First-principles data

According to DFT-LDA, RbGaPH (space group P63mc) (on the lattice of RbAlPH) has a computed band gap of 1.4 eV.